Computed values

Q: What does DFT-r2SCAN give for the W_Si defect in 3C-silicon carbide (q = +2)?
A: The isotropic on-site force constant of W is 39.5 eV/Å².